DFT results

formula	case	method	remark	net areal density of Rh atoms added per cycle at 200 °C [atoms/nm²]	net areal density of Rh atoms added per cycle at 300 °C [atoms/nm²]	net areal density of Rh atoms added per cycle at 400 °C [atoms/nm²]
thermal ALD of Rh on Rh(111) from Rh(C2H4)2(acac), then SiH4	doses: 10 Pa for 2 s then 100 Pa for 10 s, with 5 s purges, acac: acetylacetonate	a mean-field microkinetic model on RPBE//rev-vdW-DF2 (worse than guessing on published processes)	this model missed its lab check; the model has no sink for the precursor's carbon, so any that stays limits growth; saturation is unsure, as dense layers rebuild the surface; no growth of Rh, with solid Si favoured; that may be false, as this functional puts deposition too far uphill	0.00	0.00	0.00